| compound | symmetry | method | result |
|---|---|---|---|
| AuTeI3 | P1 | r2SCAN+rVV10 | 5p-projected electron count per I site in the occupied bands 5.2; centroid of the occupied I 5p PDOS (E_VBM = 0) -2.25 eV |
| PdC6N4H8Cl2 | P-1 | r2SCAN+rVV10 | 4d-projected electron count per Pd site in the occupied bands 8.7; centroid of the occupied Pd 4d PDOS (E_VBM = 0) -1.69 eV; 2p-projected electron count per C site in the occupied bands 2.9; centroid of the occupied C 2p PDOS (E_VBM = 0) -5.05 eV; 2p-projected electron count per N site in the occupied bands 3.3; centroid of the occupied N 2p PDOS (E_VBM = 0) -5.96 eV |
| NiCu3 | I4/mmm | r²SCAN | 3d-projected electron count per Ni site in the occupied bands 9.0; nickel 3d band centre (filled states only, Fermi level at zero) -1.32 eV; 3d-projected electron count per Cu site in the occupied bands 9.8; copper 3d band centre (filled states only, Fermi level at zero) -2.94 eV |
| Rb3NaU2Se6 | C2/m | r2SCAN+rVV10 | 4p-projected electron count per Rb site in the occupied bands 6.0; rubidium 4p band centre (filled states only, Fermi level at zero) -11.67 eV; 6d-projected electron count per U site in the occupied bands 2.4; 5f-projected electron count per U site in the occupied bands 2.9; uranium 5f band centre (filled states only, Fermi level at zero) -1.02 eV; 4p-projected electron count per Se site in the occupied bands 4.7 |
| Sc5CSe5 | C2/m | r²SCAN | 3d-projected electron count per Sc site in the occupied bands 1.7; 2p-projected electron count per C site in the occupied bands 3.5; carbon 2p band centre (filled states only, Fermi level at zero) -2.46 eV; 4p-projected electron count per Se site in the occupied bands 4.7; selenium 4p band centre (filled states only, Fermi level at zero) -3.96 eV |
| PtSbS | P213 | r²SCAN | 3p-projected electron count per S site in the occupied bands 4.6; sulfur 3p band centre (filled states only, Fermi level at zero) -4.68 eV |
| CaScSb | I4/mmm | r2SCAN+rVV10 | 3d-projected electron count per Sc site in the occupied bands 1.9; scandium 3d band centre (filled states only, Fermi level at zero) -1.51 eV; 5s-projected electron count per Sb site in the occupied bands 1.7; antimony 5s band centre (filled states only, Fermi level at zero) -9.99 eV; 5p-projected electron count per Sb site in the occupied bands 4.6; antimony 5p band centre (filled states only, Fermi level at zero) -3.15 eV |
| Ag2VO3F | P2_1/c | r²SCAN | 2p-projected electron count per F site in the occupied bands 5.7; centroid of the occupied F 2p PDOS (E_VBM = 0) -3.93 eV |